DFT results

DFT-r2SCAN predicts that the 9 non-hydroxyl O atoms (those within 4 Å of the defect) at interstitial H (charge -1; as a hydroxyl; nearest metals Zn at 2.4 Å, Zn at 2.5 Å, Ga at 2.5 Å, Zn at 2.9 Å and Zn at 3.1 Å) in melt-quenched amorphous InGaZnO4 (quench rate 270 K/ps) (remark: not checked against measurements; a learned potential made the glass; metals trap two of the electrons, and in HSE06 such forms are almost never as stable as charge +1; without the cell's charged background, about 0.2 eV higher per unit of positive charge) has an average initial-state O 1s core-level binding energy shift relative to the same atoms in the defect-free structure of 0.14 eV.